Compound & System & Functional & Remark & Energy referenced to fluorine adsorbed on the surface [eV] \\
\hline
subsurface interstitial F under the Si/Ti-terminated Ti5Si3(0001) surface & 2.1 F atoms/nm², most stable site 2.15 to 4.3 Å deep & r2SCAN+rVV10 on rescaled rev-vdW-DF2 geometries & the same calculation in rev-vdW-DF2 missed its lab check on pure metals; the slab may have a lower magnetic state; reference state: not fully relaxed & 1.18 \\
Si-terminated TaSi$_{2}$(10-12) with subsurface interstitial F & the most weakly bound atom of an adsorbed layer of 9.8 F atoms/nm² (10 per cell), with the others left on the surface, most stable site 2.15 to 4.3 Å deep & RPBE on rescaled rev-vdW-DF2 geometries & the same calculation in rev-vdW-DF2 missed its lab check on pure metals; the layer reconstructs the surface, and other reconstructions may be lower; metastable, as a structure with a displaced host atom lies lower; reference state: metastable, as a structure with a displaced host atom lies lower & 3.40 \\
subsurface interstitial F under the Si-terminated Mo3Si(110) surface & the most weakly bound atom of an adsorbed layer of 10.3 F atoms/nm² (7 per cell), with the others left on the surface, most stable site 2.15 to 4.3 Å deep & BEEF-vdW on rescaled rev-vdW-DF2 geometries & the same calculation in rev-vdW-DF2 missed its lab check on pure metals; reference state: metastable, as a structure with another adatom moved lies lower & 4.70 \\
Si-terminated IrSi(011) with subsurface interstitial F & axes b < a < c, the most weakly bound atom of an adsorbed layer of 5.1 F atoms/nm² (4 per cell), with the others left on the surface, most stable site up to 2.15 Å deep & BEEF-vdW on rescaled rev-vdW-DF2 geometries & the same calculation in rev-vdW-DF2 missed its lab check on pure metals; a host atom moved far off its site & 3.85 \\
interstitial F in the Pd(111) subsurface & the most weakly bound atom of an adsorbed layer of 10.1 F atoms/nm² (6 per cell), with the others left on the surface, most stable site up to 2.15 Å deep & BEEF-vdW on rescaled rev-vdW-DF2 geometries & the same calculation in rev-vdW-DF2 missed its lab check on pure metals; a host atom moved far off its site; metastable, as a structure with a displaced host atom lies lower; reference state: metastable, as a structure with a displaced host atom lies lower & 0.23 \\